Calculated properties

[LAK] HfWSi (Ima2): density of states N(E) averaged over approximately E_F ± 0.2 eV = 0.447 states/eV per atom
[DFT-LDA] orthorhombic NiNbSi4 (F222), pressure: 8 GPa: density of states N(E) averaged over approximately E_F ± 0.2 eV = 0.678 states/eV per atom
[DFT (PBEsol)] monoclinic Ni3CoGe2Si2 (Pm), (001) in-plane biaxial strain of +1.5%: density of states N(E) averaged over approximately E_F ± 0.2 eV = 0.295 states/eV per atom, energy difference ΔE with respect to the unstrained lattice = 4.815 meV atom⁻¹, ⟨σ_∥⟩ (tension positive) = 4.040 GPa
[revPBE] trigonal SnSi2 (P-3m1), lattice fixed to that of GeSi2: density of states N(E) averaged over approximately E_F ± 0.2 eV = 0.251 states/eV per atom